First-principles data

tetragonal In₂AgAsS₂ in #119, at 1 gigapascals by PBEsol+D3 => lowest optical-branch frequency at the BZ center (negative for an imaginary mode) 33.22 cm-1
fluorite-type lutetium dihydride, sheared by +3% between the [001] and [110] axes by GGA-PBEsol => lowest optical-branch frequency at the BZ center (negative for an imaginary mode) 969.9 cm-1, EPC constant λ 0.265, electronic mean free path at T = 300 K 11.93 nm
tetragonal ordered Cd₀.₅Hg₀.₅Te in #115, at 8 gigapascals by AM05 => lowest optical-branch frequency at the BZ center (negative for an imaginary mode) -26.81 cm-1
monoclinic HfBaSiO₅ in #15 by SevenNet-0+D3(BJ) (machine-learned potential) => lowest optical-branch frequency at the BZ center (negative for an imaginary mode) 40.73 cm-1
orthorhombic Rb₂CuBi intermetallic in #63 by HSE => lowest optical-branch frequency at the BZ center (negative for an imaginary mode) 34.57 cm-1
orthorhombic magnesium mercury telluride (MgHg₂Te₃) in #44, at 4 gigapascals by HSE => lowest optical-branch frequency at the BZ center (negative for an imaginary mode) 19.15 cm-1
monoclinic TaHf₂Mo₃Al₂ intermetallic in #5 by SevenNet-l3i5 (machine-learned potential) => lowest optical-branch frequency at the BZ center (negative for an imaginary mode) 96.52 cm-1
TeAsCl in P63mc by PET-MAD-S 1.6+D3(BJ) (machine-learned potential) => lowest optical-branch frequency at the BZ center (negative for an imaginary mode) 27.44 cm-1